Within DFT-PBEsol, the calcium aluminum oxide Ca3AlO (space group Pm-3m, #221) is found to have a bulk modulus B of 55 GPa.

Within SevenNet-l3i5 (machine-learned potential), BaSrBi2O2Se3 (space group Cm) is found to have a bulk modulus B of 31 GPa.